Simulation summary

triclinic CuSnB2O6 (P-1, no. 2) by r²SCAN -> hydrostatic pressure coefficient of the energy gap -25.2 meV/GPa, calculated dE_g/d ln V 3.36 eV, calculated direct band gap deformation potential ∂Eg,dir/∂ln V 3.38 eV, volume dependence of the magnetic moment, ∂ln m/∂ln V 0.07, bulk modulus under hydrostatic loading 133 GPa